orthorhombic BaAg3In2 intermetallic (Cmcm) was studied in DFT-r2SCAN, where its real part of the relative permittivity at 633 nm equals -6.3 and its ε″(633 nm) equals 14.
hexagonal HfMnGa intermetallic (P63/mmc) was studied in DFT-r2SCAN, where its ⟨V_Bader⟩(Hf) equals 15.6 Å3, its ⟨V_Bader⟩(Mn) equals 15.5 Å3 and its ⟨V_Bader⟩(Ga) equals 19.4 Å3.
Within r2SCAN+U, tetragonal barium manganese fluoride Ba2MnF6 (I4/mmm) is found to have a conduction-band density-of-states effective mass of 0.60 m₀, an effective density of states for electrons at T = 300 K of 1.2e+19 per cm³, a CB1–CB2 separation within the CBM spin channel of 0.83 eV, a hole effective mass of 32 m₀, a mdh* of 22 m₀ and a 300 K effective density of valence-band states NV of 2.6e+21 per cm³.
YCuGa2Al (I-4m2) was studied in DFT-r2SCAN, where its C_abs/V of a small sphere in water (400–700 nm) equals 14 μm²/μm³ and its C_abs/V of a small sphere in water (700–1350 nm) equals 4.8 μm²/μm³.
tetragonal Sc3Os2Al intermetallic (P4/mmm) was studied in DFT-r2SCAN, where its reflectivity (450 nm) equals 48 %, its reflectivity (550 nm) equals 47 %, its reflectivity (633 nm) equals 46 % and its reflectivity (650 nm) equals 46 %.
Within DFT-HSE06, Mn3CrS8 (R-3m) is found to have a calculated energy band gap of 0.0 eV.
Within r2SCAN shifted to the HSE06 gap, rhombohedral lanthanum bismuth oxide LaBiO3 (R-3) is found to have a zero-frequency electronic refractive index of 2.17, a high-frequency relative permittivity of 4.72, a RI at 589 nm of 2.24, an optical anisotropy Δn in the long-wavelength limit of 0.039, a birefringence at 589 nm of 0.047 and a Vd of 24.
Within DFT-r2SCAN, HfCu4In (F-43m) is found to have a Fermi-level density of states g(EF) in the presence of SOC of 0.51 per eV per atom.